Calculated properties

rev-vdW-DF2 run on CH2CHCHCH adsorbed on Al-terminated Ni2Al3(10-11) finished: minimum bond length from adsorbed-species carbon to surface aluminum = 2.02 angstrom, d(C–H) in the adsorbate = 1.10 angstrom, longest C–C bond in the adsorbed species = 1.53 angstrom
rev-vdW-DF2 run on CH3(ads) on (Al,Sc)-terminated Al3Sc(111) with Br preadsorbed at 8.6 nm⁻², supercell area of 1.16 nm² finished: minimum bond length from adsorbed-species carbon to surface aluminum = 2.08 angstrom, minimum bond length from adsorbed-species carbon to surface scandium = 2.50 angstrom, minimum bond length from adsorbed-species hydrogen to surface scandium = 2.28 angstrom, longest C-H bond length in the adsorbate = 1.11 angstrom